Relaxed structures from a DFT study of interstitial Mn in GaAlAs2 (P-4m2)

They can include metastable forms and reference structures, such as a clean host or a free molecule. Learned potentials proposed many of the starting structures, and made any amorphous part.

A periodic cell (Al12As24Ga12Mn, charge +2, atomic moments summing to 4.4 μB), relaxed in r2SCAN:
49
Lattice="-4.0142 -8.0284 -5.6691 4.0142 -8.0284 5.6691 -8.0284 4.0142 5.6691" pbc="T T T"
Al -6.017 -6.003 -2.739
As -2.007 -11.988 -1.472
As -6.02 -8.028 -1.416
As -2.013 -8.022 -1.408
As -6.018 -3.979 -1.41
As -2.022 -3.989 -1.424
Ga -4.092 -11.945 -0.018
Ga -8.029 -8.007 -0.009
Ga -4.021 -7.992 0.005
Ga -11.968 -4.066 -0.006
Ga -8.014 -4.017 0.016
Ga -4.017 -4.005 0.007
As 0.038 -14.028 1.44
As -4.006 -9.995 1.422
As -0.014 -9.992 1.419
As -8.006 -6.019 1.42
As -4.009 -5.999 1.417
As -0.025 -6.003 1.387
As -8.035 -1.997 1.4
As -4.015 -2.011 1.429
As -0.009 -2.022 1.417
Al -6.023 -10.011 2.816
Al -2.01 -10.023 2.839
Al -6.004 -5.987 2.829
Al -2.009 -6.001 2.819
Al -10.024 -5.93 2.768
Al -6.034 -1.993 2.814
Al -2.011 -1.978 2.827
Al -9.964 -1.995 2.885
As -5.987 -12.014 4.228
As -5.997 -8.007 4.215
As -2.023 -8.005 4.223
As 2.008 -8.04 4.201
As -6.025 -3.984 4.219
As -2.035 -3.994 4.213
As -6.013 -0.008 4.241
Ga -8.007 -3.99 5.644
Ga -4.034 -3.988 5.641
Ga -8.024 0.008 5.639
Ga -0.072 -8.082 5.67
Ga -4.012 -8.024 5.662
Ga -7.954 -7.938 5.652
Mn 1.994 -6.003 5.651
As -4.005 -5.996 7.052
As -0.037 -5.993 7.119
As -3.995 -1.992 7.058
Al -6.011 -6.069 8.436
Al -6.024 -1.988 8.38
Al -2.083 -6.02 8.553

A periodic cell (Al12As24Ga12Mn, charge +2, net moment 5 μB), relaxed in HSE06:
49
Lattice="-4.0142 -8.0284 -5.6691 4.0142 -8.0284 5.6691 -8.0284 4.0142 5.6691" pbc="T T T"
Al -2.012 -10.043 -2.837
Al -6.1 -6.052 -2.784
Al -2.003 -6.04 -2.737
As -2.028 -12.063 -1.457
As -6.014 -8.068 -1.434
As -2.004 -8.064 -1.413
As -5.989 -4.023 -1.441
As -2.001 -4.016 -1.409
Ga -0.079 -11.986 -0.01
Ga -4.018 -8.046 -0.011
Ga -0.004 -8.034 0.006
Ga -7.956 -4.105 -0.012
Ga -4.002 -4.041 0.01
Ga -0.001 -4.047 0.011
Ga -0.079 -0.095 -0.009
As -3.992 -10.057 1.39
As 0 -10.033 1.427
As -8.041 -6.07 1.418
As -3.994 -6.052 1.405
As 0.004 -6.043 1.421
As -7.982 -2.029 1.448
As -4.009 -2.03 1.406
As 0.002 -2.047 1.427
As -0.044 -14.068 1.456
Al -6.022 -10.056 2.709
Al -2.013 -10.05 2.822
Al 2.002 -10.067 2.832
Al -6.008 -5.964 2.761
Al -1.998 -6.031 2.825
Al -2.012 -2.036 2.824
Al -5.94 -2.024 2.888
As -6.023 -12.105 4.193
As -6.024 -8.007 4.19
As -1.981 -8.047 4.217
As 1.983 -8.049 4.213
As -6.032 -4.042 4.25
As -2.008 -4.034 4.227
As -6.03 -0.009 4.254
Ga -4.003 -4.031 5.638
Ga -0.01 -4.025 5.641
Ga -4.004 -0.029 5.645
Mn -6.034 -10.052 5.652
Ga 0.001 -8.059 5.665
Ga -3.937 -7.979 5.652
As -4.027 -6.015 7.086
As 0.011 -6.034 7.052
As -4.037 -2.033 7.054
Al -1.996 -6.117 8.43
Al -6.02 -2.027 8.487

A periodic cell (Al12As24Ga12Mn, charge +1, net moment 4 μB), relaxed in HSE06:
49
Lattice="-4.0142 -8.0284 -5.6691 4.0142 -8.0284 5.6691 -8.0284 4.0142 5.6691" pbc="T T T"
Al -2.052 -10.034 -2.877
Al -2.029 -6.054 -2.831
Al -6.057 -5.912 -2.739
As -2.061 -12.072 -1.437
As -2.05 -8.057 -1.437
As -6.027 -7.965 -1.438
As -2.045 -4.05 -1.429
As -6.007 -3.929 -1.364
Ga -8.032 -7.983 -0.032
Ga -0.028 -8.015 -0.031
Ga -4.035 -7.947 0.004
Ga -8.03 -3.998 0.021
Ga -4.012 -3.965 0.036
Ga -0.03 -4.027 -0.016
Ga -4.109 -11.902 0.052
As -0.062 -14.048 1.399
As -0.053 -10.024 1.381
As -4.014 -9.924 1.438
As -8.05 -6.015 1.424
As -4.017 -5.967 1.435
As -0.031 -6.025 1.401
As -8.068 -1.987 1.415
As -0.042 -2.012 1.392
As -4.033 -1.978 1.456
Al -6.032 -10.008 2.823
Al -2.014 -10 2.844
Al -6.036 -5.997 2.827
Al -2.01 -5.989 2.845
Al -6.063 -1.993 2.832
Al -2.021 -1.95 2.841
As 2.141 -8.095 4.034
As -5.984 -12.02 4.225
As -6.036 -8.009 4.224
As -2.031 -7.999 4.242
As -6.051 -3.998 4.233
As -2.031 -3.971 4.233
As -6.049 -0.002 4.249
Ga -8.034 -7.999 5.635
Mn 1.667 -6.311 5.64
Ga -4.044 -3.989 5.646
Ga -0.062 -8.051 5.685
Ga -4.035 -8.022 5.655
As -4.063 -6.012 7.049
As -3.978 -1.962 7.026
As -0.099 -5.807 7.263
Al -6.074 -6.132 8.423
Al -5.988 -2.019 8.363
Al -2.145 -6.027 8.551
Ga -3.954 -4.058 11.277

A periodic cell (Al12As24Ga12Mn, net moment 3 μB), relaxed in HSE06:
49
Lattice="-4.0142 -8.0284 -5.6691 4.0142 -8.0284 5.6691 -8.0284 4.0142 5.6691" pbc="T T T"
Al -6.048 -5.978 -2.865
Al -2.008 -6.013 -2.833
As -5.935 -7.985 -1.517
As -1.988 -12.023 -1.397
As -1.987 -8.024 -1.43
As -6.039 -4.001 -1.424
As -2.025 -4.007 -1.43
Ga -3.982 -12.039 0.005
Ga -3.984 -8.002 -0.024
Ga 0.001 -8.04 0.004
Ga -8.022 -4.006 0.028
Ga -4.025 -3.991 -0.007
Ga -0.018 -4.012 -0.012
As -0.005 -14.033 1.429
As -4.063 -10.015 1.419
As -0.016 -10.029 1.434
As -8.01 -6.004 1.434
As -4.03 -6.005 1.401
As -0.031 -6.024 1.404
As -8.025 -1.998 1.429
As 0.059 -1.999 1.374
As -4.009 -2.018 1.457
Al -2.028 -10.023 2.841
Al 1.993 -10.018 2.846
Al -10.02 -6.021 2.839
Al -6.015 -6.037 2.838
Al -2.038 -6.048 2.805
Al -1.922 -2.001 2.76
Al -6.023 -10.011 2.929
Al 1.888 -6.017 2.914
Al -6.028 -2.006 2.85
As -6.058 -4.032 4.228
As -1.907 -4.044 4.162
As -6.065 0.021 4.22
As -6 -12.032 4.279
As -5.988 -8 4.291
As -2.008 -8.024 4.254
As 1.979 -8.033 4.283
Mn -2.814 -2.003 5.352
Ga -8.024 -12.015 5.67
Ga -8.005 -8.016 5.684
Ga -3.992 -8.015 5.701
Ga -0.014 -8.05 5.702
Ga -4.092 -4.071 5.69
Ga -4.099 0.063 5.688
As -4.013 -6.025 7.116
As -0.025 -6.017 7.087
As -4.089 -2.007 7.36
Al -2.014 -5.986 8.519

A periodic cell (Al12As24Ga12Mn, charge -1, net moment 2 μB), relaxed in HSE06 with forces of up to 0.12 eV/Å left:
49
Lattice="-4.0142 -8.0284 -5.6691 4.0142 -8.0284 5.6691 -8.0284 4.0142 5.6691" pbc="T T T"
Al -2.052 -10.05 -2.855
Al -6.057 -6.039 -2.811
Al -2.027 -6.025 -2.806
As -2.01 -12.023 -1.409
As -2.076 -8.052 -1.427
As -6.112 -8.016 -1.356
As -6.021 -4.017 -1.43
As -1.974 -4.024 -1.394
Ga -0.024 -12.062 0.041
Ga -4 -12.023 0.006
Ga -0.098 -8.098 0.026
Ga -4.072 -8.018 0.019
Ga -8.037 -4.02 -0.022
Ga -3.994 -4.023 -0.012
Ga -8.121 -7.964 0.109
Ga 0.041 -3.961 0.068
As -4.026 -10.021 1.437
As -4.051 -6.008 1.441
As -8.094 -2.045 1.393
As -4.03 -2.021 1.396
As -0.064 -1.939 1.442
As -0.025 -14.064 1.451
As 0.007 -10.069 1.45
As -0.113 -6.171 1.485
As -8.036 -5.935 1.469
Al -6.063 -1.979 2.739
Al -2.012 -10.031 2.84
Al 1.989 -5.965 2.824
Al -6.003 -9.993 2.882
Al 2.013 -10.038 2.875
Al -2.065 -6.017 2.875
Al -6.041 -5.946 2.871
Al -2.06 -1.957 2.858
As -6.048 0.059 3.995
As 1.978 -7.998 4.234
As -1.992 -3.992 4.227
As -6.043 -12.016 4.26
As -6.054 -7.974 4.264
As -2.045 -8.035 4.265
As -6.052 -3.919 4.295
Ga -4.043 -8.059 5.693
Ga -0.017 -8.025 5.669
Ga 3.969 -8.004 5.669
Ga -3.97 -4.081 5.673
Mn -6.03 -1.455 5.962
As -4.046 -6.059 7.08
As -0.011 -6 7.073
As -3.949 -2.17 7.157
Al -2.026 -5.928 8.446

A periodic cell (Al12As24Ga12Mn, charge -3, net moment 2 μB), relaxed in HSE06 with forces of up to 0.11 eV/Å left:
49
Lattice="-4.0142 -8.0284 -5.6691 4.0142 -8.0284 5.6691 -8.0284 4.0142 5.6691" pbc="T T T"
As -4.184 -6.029 -3.91
Al -1.996 -10.036 -2.813
Al -2.074 -6.107 -2.776
Al -6.18 -6.025 -2.678
As -1.934 -3.995 -1.499
As -1.985 -12.038 -1.403
As -6.064 -8.066 -1.352
As -1.991 -8.07 -1.363
As -6.058 -3.955 -1.391
Ga -3.951 -3.963 -0.129
Ga -3.991 -12.001 0.045
Ga -8.039 -8.059 0.077
Ga -4.003 -8.06 0.061
Ga 0.017 -8.125 0.066
Ga -8.035 -4.023 0.066
Ga -0.009 -0.063 0.103
As 0.013 -10.215 1.331
As -3.93 -5.926 1.293
As -8.135 -1.868 1.328
As -8.01 -6.014 1.448
As 0.032 -6.049 1.413
As -4.052 -2.008 1.383
As -4.11 -10.039 1.51
As -0.014 -2.086 1.458
Al -5.895 -5.776 2.699
Al -1.989 -10.062 2.754
Al -1.987 -5.995 2.801
Al -6.091 -1.975 2.791
Al -2.045 -1.998 2.836
Al 2.007 -6.035 2.895
Al -6.105 -9.941 3.077
As -5.808 -7.709 4.04
As -5.875 -12.16 4.139
As 2.05 -8.089 4.241
As -1.924 -8.03 4.153
As -1.996 -3.999 4.244
As -6.032 -3.917 4.247
As -6.015 -0.011 4.238
Ga -7.827 -8.283 5.475
Ga 0.051 -8.03 5.63
Ga -3.92 -7.876 5.575
Ga -3.996 -3.926 5.681
Ga -8.02 -0.033 5.668
Mn -6.407 -10.337 5.758
As -0.018 -6.038 7.058
As -4.013 -5.941 7.06
As -4.012 -1.99 7.181
Al -6.04 -6.023 8.432
Al -2.015 -6.08 8.464

A periodic cell (Al12As24Ga12Mn, charge +5), relaxed in HSE06:
49
Lattice="-4.0142 -8.0284 -5.6691 4.0142 -8.0284 5.6691 -8.0284 4.0142 5.6691" pbc="T T T"
Mn -4.092 -8.008 -2.876
Al -6.167 -5.914 -2.828
As -5.933 -8.029 -1.469
As -2.17 -8.044 -1.51
As -2.054 -12.098 -1.398
As -6.037 -3.993 -1.379
As -2.06 -3.974 -1.371
Ga -8.045 -3.996 0.011
Ga -4.055 -4.034 0.04
Ga -3.995 -8.046 0.2
As -7.978 -6.006 1.408
As -8.007 -2.011 1.418
As -4.061 -1.998 1.396
As -0.002 -14.114 1.514
As -4.032 -10.091 1.461
As -0.047 -10.077 1.499
As -4.033 -6.003 1.468
As -0.035 -5.998 1.484
As -0.007 -1.916 1.493
Al -6.044 -10.033 2.842
Al -9.935 -6.129 2.833
Al -2.139 -2.106 2.832
Al -6.029 -2.024 2.831
Al -2.059 -10.021 2.888
Al -6.028 -6.066 2.877
Al -2.05 -6.042 2.881
Al -9.93 -1.912 2.851
As -5.995 -12.04 4.238
As 1.945 -8.031 4.241
As -6.03 -4.028 4.223
As -5.997 0.025 4.197
As -5.991 -8.072 4.278
As -2.031 -8.032 4.269
As -2.025 -4.035 4.269
Ga -8.031 -7.843 5.521
Ga -8.016 -0.196 5.519
Ga -4.002 -8.018 5.702
Ga -0.041 -8.028 5.667
Ga -4.03 -4.049 5.672
Ga -0.043 -4.013 5.684
Ga -7.805 -4.025 5.836
Ga -4.191 -0.024 5.81
As -4.037 -6.023 7.092
As -0.052 -6.03 7.061
As -4 -2.057 7.083
Al -6.001 -6.017 8.501
Al -2.04 -5.989 8.473
Al -5.995 -2.025 8.491
Ga -4.028 -4.028 11.151

A periodic cell (Al12As24Ga12Mn, charge +5, net moment 2 μB), relaxed in HSE06 with forces of up to 0.23 eV/Å left:
49
Lattice="-4.0142 -8.0284 -5.6691 4.0142 -8.0284 5.6691 -8.0284 4.0142 5.6691" pbc="T T T"
Mn -4.046 -8.037 -2.831
Al -6.106 -5.957 -2.83
As -2.042 -12.071 -1.399
As -6.084 -8.025 -1.362
As -1.964 -8.027 -1.366
As -6.038 -3.998 -1.387
As -2.056 -3.986 -1.395
Ga -8.04 -4.01 0.006
Ga -4.042 -4.025 0.02
Ga -4.013 -8.038 0.104
As -0.012 -13.999 1.411
As -8.012 -6.009 1.429
As -0.012 -2.063 1.405
As -8.028 -2.008 1.425
As -4.05 -2 1.417
As -4.035 -10.056 1.455
As -0.031 -10.035 1.465
As -4.021 -6.006 1.451
As -0.018 -6.024 1.457
Al -6.042 -10.04 2.842
Al -9.989 -6.09 2.838
Al -6.02 -6.04 2.849
Al -2.091 -2.089 2.835
Al -9.984 -1.951 2.843
Al -6.034 -2.025 2.836
Al -2.035 -10.034 2.858
Al -2.021 -6.039 2.853
As -6.018 -4.02 4.247
As -6.037 0.007 4.229
As -6.01 -12.045 4.25
As -6.013 -8.036 4.27
As -2.032 -8.025 4.272
As 1.968 -8.03 4.253
As -2.019 -4.033 4.283
Ga -8.036 -7.919 5.591
Ga -8.045 -0.13 5.582
Ga -4.013 -8.033 5.684
Ga -0.023 -8.04 5.663
Ga -7.941 -4.024 5.725
Ga -4.027 -4.038 5.666
Ga -0.019 -4.019 5.683
Ga -4.135 -0.02 5.744
As -4.034 -6.018 7.099
As -0.035 -6.026 7.082
As -4.019 -2.034 7.102
Al -6.024 -6.025 8.495
Al -2.033 -6.019 8.487
Al -6.019 -2.022 8.501
Ga -4.026 -4.027 11.235

A periodic cell (Al12As24Ga12Mn, charge -2, net moment 3 μB), relaxed in HSE06 with forces of up to 0.15 eV/Å left:
49
Lattice="-4.0142 -8.0284 -5.6691 4.0142 -8.0284 5.6691 -8.0284 4.0142 5.6691" pbc="T T T"
Al -2.016 -10.084 -2.79
Al -6.002 -6.038 -2.848
Al -2.009 -5.978 -2.799
As -5.974 -4.018 -1.466
As -2.035 -12.075 -1.39
As -5.988 -8.039 -1.432
As -1.99 -8.024 -1.424
As -2.014 -3.992 -1.391
Ga 0.001 -12.03 0.008
Ga -8.007 -8.037 -0.011
Ga -3.965 -8.032 0.025
Ga -7.932 -4 -0.034
Ga -4.016 -4.013 0.04
Mn -10.004 -4.026 1.334
As -0.001 -14 1.42
As -4.031 -10.039 1.434
As 0.004 -10.029 1.41
As -8.06 -6.079 1.423
As -4.04 -6.017 1.44
As 0 -6.013 1.416
As -0.013 -2.065 1.435
As -4.024 -2.013 1.444
As -8.051 -1.937 1.42
Al -6.031 -10.055 2.829
Al -2.002 -10.022 2.814
Al -6.059 -6.018 2.834
Al -2.006 -6.013 2.823
Al -6.051 -1.999 2.833
Al -1.992 -2.026 2.844
As -6.011 -12.05 4.186
As -6.031 -8.034 4.225
As -1.988 -8.021 4.231
As 1.997 -8.035 4.21
As -6.02 -4.009 4.233
As -6.016 0.006 4.231
As -2.029 -4.024 4.26
Ga 3.976 -8.036 5.646
Ga -4.009 -8.017 5.65
Ga 0.025 -8.043 5.683
Ga -8.006 -4.006 5.686
Ga -4.029 -4.021 5.7
Ga -0.031 -4.025 5.71
Ga -8.01 -0.005 5.681
As -4.022 -6.033 7.079
As -0.004 -6.042 7.095
As -4.019 -2.009 7.076
Al -6.018 -6.036 8.491
Al -2.01 -6.016 8.488
Al -6.016 -2.002 8.489

A periodic cell (Al12As24Ga12Mn, charge +4, net moment 1 μB), relaxed in HSE06 with forces of up to 0.13 eV/Å left:
49
Lattice="-4.0142 -8.0284 -5.6691 4.0142 -8.0284 5.6691 -8.0284 4.0142 5.6691" pbc="T T T"
Mn -4.074 -8.033 -2.866
Al -6.118 -5.956 -2.827
As -2.041 -12.081 -1.403
As -6.038 -8.036 -1.387
As -2.031 -8.04 -1.411
As -6.033 -4.004 -1.384
As -2.054 -3.984 -1.394
Ga -8.042 -4.003 0.013
Ga -4.043 -4.031 0.026
Ga -4.023 -8.044 0.132
As -0.004 -14.008 1.435
As -7.998 -6.016 1.419
As -8.022 -2.003 1.426
As -4.046 -2 1.415
As 0.002 -2.047 1.417
As -4.025 -10.073 1.462
As -0.03 -10.044 1.475
As -4.022 -6.014 1.454
As -0.022 -6.029 1.461
Al -6.042 -10.031 2.848
Al -9.979 -6.098 2.831
Al -2.095 -2.086 2.833
Al -6.033 -2.029 2.834
Al -9.978 -1.947 2.843
Al -2.036 -10.025 2.873
Al -6.021 -6.049 2.859
Al -2.029 -6.038 2.86
As -6.027 -4.03 4.237
As -6.03 0.015 4.215
As -6.011 -12.04 4.263
As -6.006 -8.053 4.275
As -2.025 -8.029 4.271
As 1.969 -8.027 4.255
As -2.018 -4.038 4.269
Ga -8.038 -7.888 5.58
Ga -8.043 -0.15 5.574
Ga -4.01 -8.015 5.689
Ga -0.031 -8.028 5.67
Ga -7.93 -4.026 5.734
Ga -4.033 -4.04 5.666
Ga -0.03 -4.008 5.682
Ga -4.156 -0.023 5.754
As -4.03 -6.022 7.1
As -0.034 -6.026 7.083
As -4.003 -2.046 7.089
Al -6.015 -6.011 8.5
Al -2.037 -5.997 8.49
Al -6.01 -2.019 8.492
Ga -4.034 -4.011 11.239

A periodic cell (Al12As24Ga12Mn, charge +4, net moment 5 μB), relaxed in HSE06:
49
Lattice="-4.0142 -8.0284 -5.6691 4.0142 -8.0284 5.6691 -8.0284 4.0142 5.6691" pbc="T T T"
Mn -4.048 -8.033 -2.84
Al -6.097 -5.956 -2.831
As -2.038 -12.073 -1.395
As -6.092 -8.034 -1.361
As -1.969 -8.034 -1.37
As -6.036 -3.996 -1.382
As -2.046 -3.996 -1.397
Ga -8.045 -4.007 -0.007
Ga -4.036 -4.018 0.005
Ga -4.023 -8.035 0.089
As -0.02 -13.989 1.405
As -8.02 -6.012 1.433
As -0.013 -2.077 1.405
As -8.028 -2.007 1.428
As -4.046 -2.012 1.434
As -4.029 -10.058 1.462
As -0.021 -10.041 1.466
As -4.027 -6.009 1.455
As -0.02 -6.029 1.464
Al -6.037 -10.04 2.834
Al -2.027 -10.031 2.847
Al -9.994 -6.086 2.836
Al -6.026 -6.038 2.838
Al -2.027 -6.033 2.845
Al -2.078 -2.083 2.838
Al -9.996 -1.95 2.829
Al -6.035 -2.018 2.83
As -6.035 0 4.239
As -6.022 -12.042 4.262
As -6.011 -8.039 4.265
As -2.019 -8.031 4.276
As 1.964 -8.034 4.256
As -6.024 -4.027 4.252
As -2.018 -4.044 4.291
Ga -8.032 -7.921 5.588
Ga -8.045 -0.118 5.59
Ga -4.014 -8.024 5.666
Ga -0.019 -8.034 5.664
Ga -7.937 -4.021 5.734
Ga -4.029 -4.033 5.657
Ga -0.017 -4.019 5.676
Ga -4.131 -0.015 5.738
As -4.031 -6.026 7.111
As -0.036 -6.029 7.105
As -4.021 -2.039 7.114
Al -6.022 -6.02 8.495
Al -2.031 -6.009 8.493
Al -6.022 -2.02 8.497
Ga -4.035 -4.019 11.243

A periodic cell (Al12As24Ga12Mn, charge +5, net moment 4 μB), relaxed in HSE06:
49
Lattice="-4.0142 -8.0284 -5.6691 4.0142 -8.0284 5.6691 -8.0284 4.0142 5.6691" pbc="T T T"
Mn -4.049 -8.034 -2.842
Al -6.105 -5.946 -2.815
As -2.037 -12.08 -1.404
As -6.084 -8.034 -1.361
As -1.969 -8.04 -1.37
As -6.036 -3.986 -1.369
As -2.056 -3.984 -1.388
Ga -8.048 -3.998 0.008
Ga -4.042 -4.018 0.02
Ga -4.028 -8.043 0.09
As -0.014 -13.982 1.417
As -8.013 -6.015 1.427
As -0.008 -2.07 1.4
As -8.028 -2.001 1.442
As -4.042 -1.996 1.43
As -4.024 -10.067 1.455
As -0.022 -10.043 1.471
As -4.019 -6.019 1.452
As -0.014 -6.038 1.453
Al -6.043 -10.038 2.829
Al 2.005 -10.025 2.83
Al -9.995 -6.094 2.829
Al -6.024 -6.047 2.836
Al -2.021 -6.048 2.837
Al -2.086 -2.088 2.836
Al -6.033 -2.022 2.833
Al -9.996 -1.946 2.846
Al -2.031 -10.023 2.85
As -6.016 -4.033 4.242
As -6.038 0.008 4.234
As -6.011 -12.037 4.265
As -6.008 -8.047 4.268
As -2.024 -8.031 4.283
As 1.975 -8.028 4.266
As -2.014 -4.052 4.273
Ga -8.038 -7.901 5.581
Ga -4.029 -4.042 5.649
Ga -8.052 -0.14 5.581
Ga -4.017 -8.022 5.675
Ga -0.023 -8.022 5.662
Ga -7.922 -4.032 5.729
Ga -0.024 -4.021 5.665
Ga -4.155 -0.023 5.744
As -4.032 -6.022 7.11
As -0.027 -6.021 7.106
As -4.018 -2.048 7.101
Al -2.037 -6.002 8.492
Al -6.023 -2.027 8.49
Ga -4.031 -4.007 11.249

A periodic cell (Al12As24Ga12Mn, charge +4, net moment 5 μB), relaxed in HSE06:
49
Lattice="-4.0142 -8.0284 -5.6691 4.0142 -8.0284 5.6691 -8.0284 4.0142 5.6691" pbc="T T T"
Al -6.099 -6.052 -2.8
Al -2.001 -6.041 -2.749
As -2.026 -12.059 -1.434
As -6.018 -8.066 -1.418
As -1.999 -8.068 -1.397
As -5.992 -4.028 -1.431
As -1.999 -4.014 -1.398
Ga -0.068 -11.977 -0.018
Ga -4.014 -8.049 -0.031
Ga -7.96 -4.109 -0.028
Ga -4.002 -4.04 -0.014
Ga -0.065 -0.101 -0.019
As -3.992 -10.054 1.403
As 0 -10.03 1.447
As -8.043 -6.071 1.42
As -3.997 -6.048 1.415
As 0.003 -6.038 1.433
As 0 -2.054 1.444
As -4.008 -2.03 1.413
As -0.041 -14.066 1.468
As -7.986 -2.031 1.459
Al -6.021 -10.055 2.712
Al -6.015 -5.956 2.747
Al -2.013 -10.05 2.815
Al -10.035 -6.036 2.817
Al -1.999 -6.032 2.811
Al -2.014 -2.035 2.811
Al -5.942 -2.03 2.871
As -6.023 -12.117 4.198
As -6.026 -7.994 4.201
As -1.988 -8.044 4.233
As 1.99 -8.047 4.236
As -2.011 -4.033 4.246
As -6.031 -4.039 4.263
As -6.026 -0.019 4.26
Mn -6.034 -10.058 5.648
Ga 0.002 -8.054 5.646
Ga -3.947 -7.976 5.642
Ga -4.006 -4.026 5.629
Ga -0.009 -4.025 5.629
Ga -4.006 -0.035 5.63
Ga -8.025 -4.023 5.661
Ga -8.022 -0.031 5.657
As -4.032 -6.014 7.091
As 0.004 -6.037 7.065
As -4.038 -2.03 7.075
Al -2.004 -6.128 8.417
Al -6.022 -6.044 8.493
Al -6.021 -2.025 8.48

A periodic cell (Al12As24Ga12Mn, charge -1, net moment 4 μB), relaxed in HSE06:
49
Lattice="-4.0142 -8.0284 -5.6691 4.0142 -8.0284 5.6691 -8.0284 4.0142 5.6691" pbc="T T T"
Al -2.034 -10.055 -2.847
Al -6.059 -6.032 -2.822
Al -2.018 -6.046 -2.813
As -1.997 -12.069 -1.451
As -2.05 -8.062 -1.414
As -6.061 -8.013 -1.371
As -6.029 -4.017 -1.433
As -1.998 -4.044 -1.405
Ga -0.041 -16.029 0.025
Ga -0.009 -12.065 0.025
Ga -3.986 -12.027 -0.018
Ga -0.062 -8.088 0.031
Ga -4.044 -8.023 0.028
Ga -8.051 -4.013 -0.038
Ga -4.003 -4.035 -0.005
Ga -0.009 -3.877 0.037
Ga -8.022 -7.896 0.074
As -0.013 -10.073 1.435
As -4.038 -10.033 1.427
As -4.03 -6.023 1.438
As -8.091 -2.046 1.383
As -4.045 -2.044 1.407
As -0.024 -14.054 1.45
As -0.057 -6.153 1.49
As -8.023 -5.912 1.471
As -0.071 -1.908 1.482
Al -2.025 -10.03 2.839
Al -6.073 -2.004 2.751
Al 1.994 -10.076 2.854
Al -6.025 -9.991 2.869
Al 1.974 -6.119 2.914
Al -6.02 -5.978 2.871
Al -2.041 -6.012 2.875
Al -2.077 -1.968 2.869
As -6.01 0.061 3.945
As -6.063 -12.02 4.245
As -2.013 -3.993 4.247
As 1.957 -8.101 4.305
As -6.041 -7.996 4.257
As -2.048 -8.033 4.26
As -6.058 -3.948 4.278
Ga -4.04 -8.051 5.699
Ga -0.06 -8.043 5.707
Ga -4.019 -4.055 5.677
Mn -6.025 -1.192 5.981
As -4.06 -6.044 7.071
As -0.01 -5.995 7.06
As -4.019 -2.142 7.176
Al -2.034 -5.923 8.425

A periodic cell (Al12As24Ga12Mn, charge +2, net moment 5 μB), relaxed in DD-RSH-CAM:
49
Lattice="-4.0142 -8.0284 -5.6691 4.0142 -8.0284 5.6691 -8.0284 4.0142 5.6691" pbc="T T T"
Al -2.014 -10.044 -2.838
Al -6.113 -6.053 -2.777
Al -2.002 -6.04 -2.731
As -2.027 -12.063 -1.463
As -6.013 -8.07 -1.437
As -2.006 -8.067 -1.417
As -5.99 -4.022 -1.446
As -1.999 -4.014 -1.413
Ga -0.082 -11.984 -0.009
Ga -4.017 -8.048 -0.01
Ga -0.004 -8.031 0.005
Ga -7.954 -4.108 -0.01
Ga -4.002 -4.039 0.008
Ga -0.001 -4.05 0.013
Ga -0.083 -0.096 -0.011
As -3.989 -10.059 1.396
As 0 -10.03 1.431
As -8.043 -6.072 1.425
As -3.991 -6.05 1.406
As 0.004 -6.045 1.429
As -4.005 -2.032 1.412
As 0.001 -2.047 1.431
As -0.059 -14.07 1.476
As -7.967 -2.027 1.465
Al -6.023 -10.056 2.704
Al 2 -10.067 2.832
Al -2.011 -10.05 2.823
Al -6.006 -5.954 2.754
Al -1.999 -6.031 2.825
Al -2.009 -2.036 2.826
Al -5.93 -2.025 2.894
As -6.021 -12.119 4.176
As -6.025 -7.992 4.172
As -1.977 -8.046 4.21
As 1.98 -8.049 4.205
As -6.03 -4.04 4.248
As -2.01 -4.035 4.221
As -6.032 -0.011 4.251
Ga -4.001 -4.033 5.639
Ga -0.011 -4.023 5.638
Ga -4.005 -0.027 5.644
Mn -6.033 -10.052 5.653
Ga 0.003 -8.061 5.665
Ga -3.934 -7.976 5.65
As -4.03 -6.017 7.092
As 0.009 -6.032 7.051
As -4.04 -2.031 7.056
Al -1.996 -6.126 8.424
Al -6.019 -2.026 8.487

A periodic cell (Al12As24Ga12Mn, charge +1, net moment 4 μB), relaxed in DD-RSH-CAM with forces of up to 0.13 eV/Å left:
49
Lattice="-4.0142 -8.0284 -5.6691 4.0142 -8.0284 5.6691 -8.0284 4.0142 5.6691" pbc="T T T"
Al -2.046 -10.017 -2.885
Al -2.023 -6.046 -2.819
Al -6.061 -5.913 -2.721
As -2.069 -12.06 -1.469
As -2.041 -8.053 -1.441
As -6.023 -7.974 -1.443
As -2.052 -4.036 -1.438
As -6.008 -3.928 -1.366
Ga -4.126 -11.883 0.046
Ga -8.03 -7.98 -0.038
Ga -0.026 -8.029 -0.02
Ga -4.029 -7.944 0.003
Ga -8.033 -3.998 0.02
Ga -4.015 -3.981 0.041
Ga -0.034 -4.03 -0.021
As -0.053 -14.027 1.418
As -0.058 -10.035 1.399
As -4.018 -9.919 1.442
As -8.047 -6.011 1.425
As -0.04 -6.027 1.399
As -8.075 -1.992 1.423
As -0.045 -2.023 1.403
As -4.019 -5.976 1.45
As -4.049 -2.014 1.472
Al -6.032 -10.015 2.822
Al -2.021 -10 2.846
Al -6.04 -6.001 2.833
Al -2.008 -5.995 2.849
Al -6.073 -2.003 2.836
Al -2.031 -1.953 2.835
As 2.157 -8.095 4.004
As -5.996 -12.016 4.231
As -6.033 -8.019 4.218
As -2.016 -8.005 4.238
As -6.059 -4.002 4.232
As -2.041 -3.97 4.223
As -6.052 -0.002 4.242
Ga -8.032 -7.985 5.621
Ga -4.023 -8.036 5.645
Mn 1.713 -6.247 5.639
Ga -4.049 -3.994 5.647
Ga -7.966 3.969 5.627
Ga -0.054 -8.08 5.71
As -4.051 -6.026 7.04
As -3.969 -1.962 7.02
As -0.115 -5.78 7.281
Al -5.987 -2.022 8.33
Al -6.061 -6.13 8.405
Al -2.155 -6.017 8.562
